compound & symmetry & method & magnetic moment [μB/atom] \\
\hline
BaTeO3 & R3m & r²SCAN+rVV10 & 0.00 \\
Hg$_{3}$Se$_{2}$Cl$_{2}$ & #199 & r²SCAN+rVV10 & 0.00 \\